Q: What does RPBE + dilute-defect thermodynamics with r2SCAN vibrations give for a Zr-on-Al antisite defect in intermetallic Zr3Al (Pm-3m) (remark: not checked against measurements)?
A: The log10 of the equilibrium concentration per lattice site at 400 °C (stoichiometric crystal) is -5.2, the log10 of the equilibrium concentration per lattice site at 400 °C (0.2 at.% excess Al) is -7.6 and the log10 of the equilibrium concentration per lattice site at 400 °C (0.2 at.% excess Zr) is -2.7.

Q: What does optB88-vdW//r2SCAN+rVV10 give for the reaction O-H* + Ti(NMe2)4 → O-Ti(NMe2)3* + HNMe2 (Ti(NMe2)4 = tetrakis(dimethylamido)titanium) at a full inhibitor layer of aniline (bound by aniline + OH* → C6H6N* + H2O; 2.7 per nm²) on amorphous TiO2 with 4.1 OH/nm² (cell footprint 1.46 nm²) (remark: not checked against measurements; a surface atom is drawn up, over an unknown barrier; one patch of a glass that a learned potential made)?
A: The reaction energy (from the separated reactants to the adsorbed products) is -1.82 eV and the reaction energy (from the separated reactants to the separated products) is -0.54 eV.

Task: estimate the harmonic transition-state theory on r2SCAN+rVV10//rev-vdW-DF2 result for the reaction CuI* + BH2* → Cu* + BH2I* on Cu(111) (remark: the same calculation in rev-vdW-DF2 missed its lab check on barriers; no saddle was found on the path; a reactant or product has no intact minimum).
Answer: log10 of the forward rate constant in s⁻¹ (200 °C, per site at unit coverages) 9.3, log10 of the forward rate constant in s⁻¹ (300 °C, per site at unit coverages) 10.0 and log10 of the forward rate constant in s⁻¹ (400 °C, per site at unit coverages) 10.5

Task: estimate the rev-vdW-DF2 result for bromine atom replacing selenium in a free-standing 1T-PtSe2 monolayer (remark: such values missed their lab check).
Answer: transition level above valence band (+1/0) 0.66 eV, transition level below conduction band (+1/0) 0.65 eV, transition level relative to the vacuum level (+1/0) -5.21 eV, transition level above valence band (0/-1) 1.52 eV, transition level below conduction band (0/-1) -0.21 eV and transition level relative to the vacuum level (0/-1) -4.34 eV

Task: estimate the HSE06 on r2SCAN+rVV10 geometries result for wurtzite AlN alloyed with Gd at 8.33% of the cation sites ((0001) film, εxx = εyy = +1%, single SQS cell (Al44Gd4N48), lowest unconstrained switching pathway found, 48 f.u. switched) (remark: not checked against measurements).
Answer: switching barrier 65.1 meV per formula unit

Q: What does optB86b-vdW on r2SCAN geometries give for Cu diffusing by the vacancy mechanism in molybdenum phosphide MoP (P-6m2) (at a Mo lattice site with a paired Mo vacancy, rich limits bounded by the pure elements or by spontaneously forming vacancies, no competing compounds included) (remark: the same calculation in r2SCAN missed its lab check; a structure wasn't relaxed in its final electronic state; a saddle isn't fully relaxed; diffusion in real samples may be far faster)?
A: The activation energy of diffusion with equilibrium vacancies (Mo-rich) is 5.84 eV and the activation energy of diffusion with equilibrium vacancies (P-rich) is 4.47 eV.

Q: What does ωB97X-D3(BJ) give for the transition state of the gas-phase reaction MoH2Cp2 + Si(NH2)4 → MoH(NH2)Cp2 + SiH(NH2)3 (singlet path; second reactant: a molecular model of an amino group; surface modeled: silicon nitride)?
A: The Mo-H distance (breaking bond) is 2.22 Å, the Mo-H Mayer bond order (breaking bond) is 0.35, the Si-N distance (breaking bond) is 1.87 Å, the Si-N Mayer bond order (breaking bond) is 0.74, the Mo-N distance (forming bond) is 2.17 Å and the Mo-N Mayer bond order (forming bond) is 0.59.

Task: estimate the LDA result for perovskite SrTiO3 with 3 Ba for Sr in 4 formula units (lowest arrangement found, (001) film clamped to the lattice of SrVO3, space group P4mm, pseudocubic axes a ≤ b, single domain at 0 K and fixed strain) (remark: the same calculation in r2SCAN+rVV10 missed its lab check; functionals give different forms of the perovskite cell; for one orientation of the dopants; the cell is polar, so this may be a frozen ferroelectric's response; omits the quantum motion that keeps real SrTiO3 non-polar).
Answer: permittivity between fields of ±1 MV/cm (normal to the film) 20.7, polarization induced by 1 MV/cm (normal to the film, in the stiffer sense) 1.72 μC/cm² and energy density stored at 1 MV/cm (normal to the film, in the stiffer sense) 0.85 J/cm³